{"compound": "Y5Ti3N8", "space_group": "R-3m, no. 166", "method": "r²SCAN", "misfit strain for the best symmetry-preserving match to 4H-SiC(0001) [%]": 5.9, "minimum coincidence cell area A_min on 4H-SiC(0001) for a misfit of at most 2% [Å²]": 246, "epitaxial strain on 4H-SiC(0001) at the optimal symmetry-conserving simple lattice match [%]": 5.9, "lattice mismatch strain on 4H-SiC(0001) (best simple match) [%]": 5.9}